DFT results

TM gives a Cu substitutional on Ni (CuNi) in Al9Ni2Ba in P6/mmm (1 in 4) a density of states within about 0.4 eV of the Fermi energy of 0.374 states/eV per atom.

PBEsol gives Ga2Ni5Si in I4/mmm a density of states within about 0.2 eV of the Fermi energy of 0.470 states/eV per atom, a VRH shear modulus G of 74.47 GPa, a Young's modulus (Voigt–Reuss–Hill average) of 199.0 GPa, an elastic stiffness c11 of 280.3 GPa, an elastic stiffness c12 of 138.1 GPa and an elastic stiffness c13 of 183.4 GPa.

PBEsol gives IrSc2Mg in Fm-3m a density of states within about 0.4 eV of the Fermi energy of 0.668 states/eV per atom.

HSE12 predicts that the (100) surface of La4InTe3 in I4/mmm (6.4 Å film) has a density of states within about 0.2 eV of the Fermi energy of 0.367 states/eV per atom.